lithium silver boride (Li$_{2}$AgB) [P$\bar{3}$m1] by r2SCAN meta-GGA → calculated energy gap 0.00 eV
rubidium palladium antimonide (RbPd$_{2}$Sb$_{2}$) [C2/m] by r2SCAN meta-GGA → crystallographic density D$_{x}$ 6.27 g/cm³, ΔE vs. competing phases -19 meV atom⁻¹, energy of cohesion 3.35 eV per atom, total density of states (TDOS) at E$_{F}$ 0.28 per eV per atom
barium rhodium iridium arsenide (BaRhIrAs$_{2}$) [I$\bar{4}$m2] by r2SCAN meta-GGA → crystallographic density D$_{x}$ 9.02 g/cm³, ΔE vs. competing phases -8 meV atom⁻¹, energy of cohesion 4.92 eV per atom, total density of states (TDOS) at E$_{F}$ 0.53 per eV per atom
Ca$_{5}$Sb$_{2}$O$_{2}$ [Pbam] by r2SCAN meta-GGA → V/N 23.3 Å3/atom
niobium diselenide [P6$_{3}$/mmc] by r2SCAN meta-GGA (remark: the magnetic order is undecided) → largest site-resolved magnetic moment 0.53 Bohr magnetons, μ$_{0M}$ 0.06 T, absolute value of the spin polarization at E$_{F}$ 48 %, E(lowest non-FM order) − E(FM) 1 meV per magnetic atom
magnesium zinc germanide (MgZnGe) [F$\bar{4}$3m] by r2SCAN meta-GGA → magnetic moment 0.00 Bohr magnetons per atom
lithium beryllium silicate [I$\bar{4}$] by r2SCAN meta-GGA → crystallographic density D$_{x}$ 2.72 g/cm³, ΔE vs. competing phases 18 meV atom⁻¹, energy of cohesion 5.69 eV per atom [experiment: Li2BeSiO4 (liberite, Pc): density = 2.69 g/cm³ (measured specific gravity)]
lutetium copper sulfide (Lu$_{2}$CuS$_{4}$) [Fd$\bar{3}$m] by r2SCAN meta-GGA → magnetic moment 0.00 Bohr magnetons per atom
LaCuAl3 [I4mm] by r2SCAN+rVV10 → crystallographic density D$_{x}$ 4.84 g/cm³, ΔE vs. competing phases -30 meV atom⁻¹, energy of cohesion 4.43 eV per atom, total density of states (TDOS) at E$_{F}$ 0.27 per eV per atom
Na2TiMoO6 [R3] by a switching path (energies and Berry phases in r2SCAN) → intrinsic coercive field 5.6 MV/cm
intermetallic SrMgCd [P$\bar{6}$2m] by r2SCAN meta-GGA → crystallographic density D$_{x}$ 4.08 g/cm³, energy of cohesion 1.76 eV per atom, total density of states (TDOS) at E$_{F}$ 0.744 per eV per atom
SbF$_{4}$ [C2] by HSE06 hybrid DFT → calculated energy gap 4.79 eV
Sr$_{2}$H$_{2}$(BH$_{4}$)I [Pmm2] by r2SCAN meta-GGA → formation energy from the elements -0.74 eV per atom
gold scandium sulfide (AuScS$_{2}$) [R$\bar{3}$m] by r2SCAN meta-GGA → high-frequency dielectric constant ε$_{∞}$ 7.15, lowest zone-centre optical mode frequency 77 cm-1, wavenumber of the highest vibrational mode at the Brillouin zone center with TO–LO splitting 424 cm-1
Zr2S [P63/mmc] by r2SCAN meta-GGA → formation energy from the elements -1.23 eV per atom
LaPaO4 [I41/amd] by HSE06 hybrid DFT → calculated minimum direct band gap 4.58 eV